Simulation summary

- clean Ru(10-10), surface Ru atom (bonded to 10 Ru; 0.7 Å below the surface's top heavy atom; one of 8 alike): r²SCAN ΔSCF on r²SCAN+rVV10 geometries core-level Ru 3d5/2 binding energy (from the Fermi level, calibrated to one measured line) 279.85 eV, core-level Ru 3d5/2 binding-energy shift (relative to the substrate's own line) -0.14 eV, initial-state part of the Ru 3d5/2 shift (relative to the substrate's own line) -0.03 eV, final-state (screening) part of the Ru 3d5/2 shift (relative to the substrate's own line) -0.11 eV